{"formula": "wurtzite beryllium selenide", "xc": "HSEsol", "heat of formation [eV/atom]": -0.95}
{"formula": "hexagonal BiRb₃", "xc": "r2SCAN+rVV10", "net magnetic moment μ [Bohr magnetons per atom]": 0.00}
{"formula": "Sr₃Li₄Ge₂N₆", "sg": "No. 12", "xc": "PBE", "net magnetic moment μ [Bohr magnetons per atom]": 0.00}
{"formula": "FeTiF6", "sg": "P-1", "xc": "r2SCAN+U", "heat of formation [eV/atom]": -3.24}
{"formula": "Th₂CoN₃", "sg": "No. 71", "xc": "r2SCAN", "V/N [A^3/atom]": 14.1}
{"formula": "Sr(HSO₄)₂·H₂O", "sg": "No. 5", "xc": "r2SCAN+rVV10", "V/N [A^3/atom]": 11.7}
{"formula": "Zn₂AgCs₃As₃", "sg": "No. 189", "xc": "r2SCAN+rVV10", "shear modulus of elasticity [GPa]": 18, "Young's modulus [GPa]": 46}
{"formula": "Cs₃BP₂", "sg": "No. 15", "xc": "r2SCAN+rVV10", "ρ [g/cm3]": 3.62, "energy relative to competing phases [meV per atom]": -128, "energy of cohesion [eV/atom]": 3.21, "observed": "Cs3BP2 (monoclinic): density = 3.548 g/cm³ (single crystal, X-ray density)"}
{"formula": "ZrMn₅Si₈O₂₄", "sg": "No. 125", "xc": "r2SCAN+U+rVV10", "remark": "the magnetic order is undecided", "largest atomic magnetic moment [Bohr magnetons]": 4.41, "saturation magnetisation μ_0M_s [T]": 0.66}
{"formula": "AgLi₂F₆", "sg": "No. 136", "case": "compare: mixture", "xc": "PBE", "DFT-PBE atomic volume [A^3/atom]": 11.99, "formation energy (DFT-PBE) [eV/atom]": -1.807, "maximum atomic magnetic moment (PBE) [Bohr magnetons]": 0.32}
{"formula": "AgMg₂Gd", "sg": "No. 225", "xc": "r2SCAN", "largest atomic magnetic moment [Bohr magnetons]": 7.37, "saturation magnetisation μ_0M_s [T]": 0.00, "spin polarization ratio at the Fermi energy (absolute value) [%]": 0.0, "energy gain of the FM state over the most stable alternative spin configuration [meV per magnetic atom]": -68}
{"formula": "β-magnesium molybdate", "sg": "No. 12", "xc": "the RPA on formation and cohesion (on PBEsol's orbitals)", "atomisation energy per atom within the random phase approximation (RPA) [eV/atom]": 5.25, "formation energy in the random phase approximation [eV/atom]": -2.35, "observed": "formation enthalpy = -329.9 kcal/mol (298 K)"}
{"formula": "MoVC₂", "sg": "No. 194", "xc": "r2SCAN", "heat of formation [eV/atom]": -0.29}
{"formula": "VTaTl₆S₈", "sg": "No. 215", "xc": "HSE06", "calculated minimum direct energy gap [eV]": 2.87}
{"formula": "BaIr2Ga2", "sg": "I4/mmm", "xc": "r2SCAN", "V/N [A^3/atom]": 20.6}
{"formula": "TaLiN₂", "sg": "No. 166", "case": "treated as non-magnetic", "xc": "r2SCAN", "K0 [GPa]": 151}